At the r²SCAN level, interstitial Au in Ta2N (P-31m) shows a partial charge on gold from Bader analysis of -1.56 e, an Au site moment, m(Au) of 0.0 μB, an Ω$_{rel}$ of 23.3 Å^3, a shortest Au-Ta interatomic distance of 2.36 Å and a shortest Au-N interatomic distance of 2.93 Å. According to r2SCAN+rVV10, one Au atom on a free-standing pristine HfS$_{2}$ monolayer with the octahedral 1T structure (where it lands) has a Bader partial charge of gold of 0.05 e, a nearest-neighbour Au–S distance of 2.25 Å and a nearest-neighbour Au–Hf distance of 2.75 Å.